Simulation summary

Formula  System  Theory  Remark  Surface stress along the cell's 5.06 Å edge (positive if tensile) [N/m]  Surface stress perpendicular to the cell's 5.06 Å edge (positive if tensile) [N/m]  Magnitude of the shear surface stress along the cell's 5.06 Å edge [N/m]
a free-standing (001) film of 8 cation layers cut from polar orthorhombic (Pca21) ZrO2  polar axis c, with 1 × (F⁻ added on the positive face and O replaced by F on the negative face) per 27 Å² cell  r²SCAN+rVV10  not checked against measurements  2.04  -0.33  2.33